PW91 predicts that InAl3O6 (Cm) (+0.5% (001) biaxial strain) has a CBM effective mass of 0.34 m0.